Simulation summary

Sb2Te3, recoiling Te atom, tetradymite structure, bonded to 3 Sb, 140-atom cell at 0 K, at r2SCAN+rVV10's lattice, kicked along [-1 0.34 0.66 -0.45], 100° from pointing at a bonded neighbour, on a line that passes 1.7 Å from the Te atom 3.5 Å ahead by r2SCAN molecular dynamics (remark: not checked against measurements) -> stored energy of the relaxed damage for a recoil energy of 17.2 eV 2.71 eV, stored energy of the relaxed damage for a recoil energy of 22.6 eV 2.28 eV, stored energy of the relaxed damage for a recoil energy of 24.8 eV 4.33 eV
InGaZnO4, recoiling O atom, layered, Ga/Zn-ordered structure, axes b < a < c, bonded to 2 Ga and 2 Zn, 182-atom cell at 0 K, kicked along [0.39 -1 -0.17], 62° from pointing at a bonded neighbour, on a line that passes 0.5 Å from the O atom 4.2 Å ahead, one trajectory after a recoil of 14.3 eV by RPBE on r2SCAN geometries (remark: not checked against measurements) -> stored defect energy after relaxation 5.72 eV
WSe2, struck Se lattice atom, 2H polytype, bonded to 3 W, 150-atom cell at 0 K, at r2SCAN+rVV10's lattice, kicked along [-0.18 -0.82 1 0.12], 50° from pointing at a bonded neighbour, on a line that passes 0.8 Å from the W atom 4.1 Å ahead, one trajectory after a recoil of 51.4 eV by HSE06 on r2SCAN geometries (remark: not checked against measurements) -> stored defect energy after relaxation 6.91 eV
WS2, struck W lattice atom, 2H polytype, bonded to 6 S, 150-atom cell at 0 K, at r2SCAN+rVV10's lattice, kicked along [-1 0.5 0.5 0.29], 24° from pointing at a bonded neighbour, on a line that passes 1.0 Å from the S atom 2.2 Å ahead, one trajectory after a recoil of 20.6 eV by PBEsol on r2SCAN geometries (remark: not checked against measurements) -> stored defect energy after relaxation 9.28 eV